Relaxed structures from a DFT study of GeTe (R3m); polar rhombohedral structure, in biaxial tension in (0001)

They can include metastable forms, forms that only their symmetry keeps from distorting, and reference structures, such as a clean host or a free molecule. Many lattices were held, and may come from another functional.

The crystal (GeTe), relaxed in r2SCAN with its biaxial tensile strain held at 0.8% and its other strains free:
{"group": "R3m", "cell": {"a": 4.223, "c": 10.948}, "sites": [["Ge", "3a", 0, 0, 0.2322], ["Te", "3a", 0, 0, 0.7678]]}

The crystal (GeTe), relaxed in r2SCAN with its biaxial tensile strain held at 2% and its other strains free:
{"group": "R3m", "cell": {"a": 4.274, "c": 10.821}, "sites": [["Ge", "3a", 0, 0, 0.2322], ["Te", "3a", 0, 0, 0.7678]]}

The crystal (GeTe), relaxed in r2SCAN with its biaxial tensile strain held at 4% and its other strains free:
{"group": "R3m", "cell": {"a": 4.357, "c": 10.627}, "sites": [["Ge", "3a", 0, 0, 0.2322], ["Te", "3a", 0, 0, 0.7678]]}

The crystal (GeTe), relaxed in r2SCAN with its biaxial tensile strain held at 6% and its other strains free:
{"group": "R3m", "cell": {"a": 4.441, "c": 10.441}, "sites": [["Ge", "3a", 0, 0, 0.2322], ["Te", "3a", 0, 0, 0.7678]]}

The crystal (GeTe), relaxed in r2SCAN with its biaxial tensile strain held at 8% and its other strains free:
{"group": "R3m", "cell": {"a": 4.525, "c": 10.273}, "sites": [["Ge", "3a", 0, 0, 0.232], ["Te", "3a", 0, 0, 0.768]]}

The crystal (GeTe), relaxed in r2SCAN with its biaxial tensile strain held at 10% and its other strains free:
{"group": "R3m", "cell": {"a": 4.609, "c": 10.113}, "sites": [["Ge", "3a", 0, 0, 0.2315], ["Te", "3a", 0, 0, 0.7685]]}

The crystal (GeTe), relaxed in r2SCAN with its biaxial tensile strain held at 12% and its other strains free:
{"group": "R3m", "cell": {"a": 4.692, "c": 9.939}, "sites": [["Ge", "3a", 0, 0, 0.231], ["Te", "3a", 0, 0, 0.769]]}

The crystal (GeTe), relaxed in r2SCAN with its biaxial tensile strain held at 14% and its other strains free:
{"group": "R3m", "cell": {"a": 4.776, "c": 9.733}, "sites": [["Ge", "3a", 0, 0, 0.2309], ["Te", "3a", 0, 0, 0.7691]]}

The crystal (GeTe), relaxed in r2SCAN with its biaxial tensile strain held at 16% and its other strains free:
{"group": "R3m", "cell": {"a": 4.86, "c": 8.78}, "sites": [["Ge", "3a", 0, 0, 0.2493], ["Te", "3a", 0, 0, 0.7507]]}

The crystal (GeTe), relaxed in r2SCAN with its biaxial tensile strain held at 15% and its other strains free:
{"group": "R3m", "cell": {"a": 4.818, "c": 8.912}, "sites": [["Ge", "3a", 0, 0, 0.2482], ["Te", "3a", 0, 0, 0.7518]]}

The crystal (GeTe), relaxed in r2SCAN with its biaxial tensile strain held at 14% and its other strains free:
{"group": "R3m", "cell": {"a": 4.776, "c": 9.641}, "sites": [["Ge", "3a", 0, 0, 0.2326], ["Te", "3a", 0, 0, 0.7674]]}

The crystal (GeTe), relaxed in PBEsol with its biaxial tensile strain held at 0.8% and its other strains free:
{"group": "R3m", "cell": {"a": 4.198, "c": 10.377}, "sites": [["Ge", "3a", 0, 0, 0.2389], ["Te", "3a", 0, 0, 0.7611]]}

The crystal (GeTe), relaxed in PBEsol with its biaxial tensile strain held at 2% and its other strains free:
{"group": "R3m", "cell": {"a": 4.248, "c": 10.255}, "sites": [["Ge", "3a", 0, 0, 0.2394], ["Te", "3a", 0, 0, 0.7606]]}

The crystal (GeTe), relaxed in PBEsol with its biaxial tensile strain held at 4% and its other strains free:
{"group": "R3m", "cell": {"a": 4.331, "c": 10.07}, "sites": [["Ge", "3a", 0, 0, 0.2398], ["Te", "3a", 0, 0, 0.7602]]}

The crystal (GeTe), relaxed in PBEsol with its biaxial tensile strain held at 6% and its other strains free:
{"group": "R3m", "cell": {"a": 4.414, "c": 9.878}, "sites": [["Ge", "3a", 0, 0, 0.2404], ["Te", "3a", 0, 0, 0.7596]]}

The crystal (GeTe), relaxed in PBEsol with its biaxial tensile strain held at 8% and its other strains free:
{"group": "R3m", "cell": {"a": 4.497, "c": 9.454}, "sites": [["Ge", "3a", 0, 0, 0.2483], ["Te", "3a", 0, 0, 0.7517]]}

The crystal (GeTe), relaxed in PBEsol with its biaxial tensile strain held at 7% and its other strains free:
{"group": "R3m", "cell": {"a": 4.456, "c": 9.707}, "sites": [["Ge", "3a", 0, 0, 0.2428], ["Te", "3a", 0, 0, 0.7572]]}

The crystal (GeTe), relaxed in PBEsol with its biaxial tensile strain held at 7.5% and its other strains free:
{"group": "R3m", "cell": {"a": 4.477, "c": 9.546}, "sites": [["Ge", "3a", 0, 0, 0.2477], ["Te", "3a", 0, 0, 0.7523]]}

The crystal (GeTe), relaxed in PBEsol with its biaxial tensile strain held at 10% and its other strains free:
{"group": "R-3m", "cell": {"a": 4.581, "c": 9.083}, "sites": [["Ge", "3a", 0, 0, 0], ["Te", "3b", 0, 0, 0.5]]}

The crystal (GeTe), relaxed in PBEsol with its biaxial tensile strain held at 12% and its other strains free:
{"group": "R3m", "cell": {"a": 4.664, "c": 8.707}, "sites": [["Ge", "3a", 0, 0, 0.2499], ["Te", "3a", 0, 0, 0.7501]]}

The crystal (GeTe), relaxed in PBEsol with its biaxial tensile strain held at 14% and its other strains free:
{"group": "R3m", "cell": {"a": 4.747, "c": 8.376}, "sites": [["Ge", "3a", 0, 0, 0.2499], ["Te", "3a", 0, 0, 0.7501]]}

The crystal (GeTe), relaxed in PBEsol with its biaxial tensile strain held at 18% and its other strains free:
{"group": "R-3m", "cell": {"a": 4.914, "c": 7.652}, "sites": [["Ge", "3a", 0, 0, 0], ["Te", "3b", 0, 0, 0.5]]}

The crystal (GeTe), relaxed in PBEsol with its biaxial tensile strain held at 16% and its other strains free:
{"group": "R3m", "cell": {"a": 4.831, "c": 8.018}, "sites": [["Ge", "3a", 0, 0, 0.2502], ["Te", "3a", 0, 0, 0.7498]]}

The crystal (GeTe), relaxed in RPBE with its biaxial tensile strain held at 0.8% and its other strains free:
{"group": "R3m", "cell": {"a": 4.295, "c": 11.252}, "sites": [["Ge", "3a", 0, 0, 0.7687], ["Te", "3a", 0, 0, 0.2313]]}

The crystal (GeTe), relaxed in RPBE with its biaxial tensile strain held at 2% and its other strains free:
{"group": "R3m", "cell": {"a": 4.346, "c": 11.114}, "sites": [["Ge", "3a", 0, 0, 0.2313], ["Te", "3a", 0, 0, 0.7687]]}

The crystal (GeTe), relaxed in RPBE with its biaxial tensile strain held at 4% and its other strains free:
{"group": "R3m", "cell": {"a": 4.431, "c": 10.909}, "sites": [["Ge", "3a", 0, 0, 0.7688], ["Te", "3a", 0, 0, 0.2312]]}

The crystal (GeTe), relaxed in RPBE with its biaxial tensile strain held at 6% and its other strains free:
{"group": "R3m", "cell": {"a": 4.516, "c": 10.727}, "sites": [["Ge", "3a", 0, 0, 0.2309], ["Te", "3a", 0, 0, 0.7691]]}

The crystal (GeTe), relaxed in RPBE with its biaxial tensile strain held at 8% and its other strains free:
{"group": "R3m", "cell": {"a": 4.602, "c": 10.56}, "sites": [["Ge", "3a", 0, 0, 0.2305], ["Te", "3a", 0, 0, 0.7695]]}

The crystal (GeTe), relaxed in RPBE with its biaxial tensile strain held at 10% and its other strains free:
{"group": "R3m", "cell": {"a": 4.687, "c": 10.402}, "sites": [["Ge", "3a", 0, 0, 0.2299], ["Te", "3a", 0, 0, 0.7701]]}

The crystal (GeTe), relaxed in RPBE with its biaxial tensile strain held at 12% and its other strains free:
{"group": "R3m", "cell": {"a": 4.772, "c": 10.227}, "sites": [["Ge", "3a", 0, 0, 0.2293], ["Te", "3a", 0, 0, 0.7707]]}

The crystal (GeTe), relaxed in RPBE with its biaxial tensile strain held at 14% and its other strains free:
{"group": "R3m", "cell": {"a": 4.857, "c": 10.05}, "sites": [["Ge", "3a", 0, 0, 0.2285], ["Te", "3a", 0, 0, 0.7715]]}

The crystal (GeTe), relaxed in RPBE with its biaxial tensile strain held at 16% and its other strains free:
{"group": "R3m", "cell": {"a": 4.942, "c": 9.789}, "sites": [["Ge", "3a", 0, 0, 0.2281], ["Te", "3a", 0, 0, 0.7719]]}

The crystal (GeTe), relaxed in RPBE with its biaxial tensile strain held at 18% and its other strains free:
{"group": "R3m", "cell": {"a": 5.028, "c": 8.572}, "sites": [["Ge", "3a", 0, 0, 0.2449], ["Te", "3a", 0, 0, 0.7551]]}

The crystal (GeTe), relaxed in RPBE with its biaxial tensile strain held at 16% and its other strains free:
{"group": "R3m", "cell": {"a": 4.942, "c": 8.923}, "sites": [["Ge", "3a", 0, 0, 0.2488], ["Te", "3a", 0, 0, 0.7512]]}

The crystal (GeTe), relaxed in RPBE with its biaxial tensile strain held at 15% and its other strains free:
{"group": "R3m", "cell": {"a": 4.9, "c": 9.913}, "sites": [["Ge", "3a", 0, 0, 0.2283], ["Te", "3a", 0, 0, 0.7717]]}
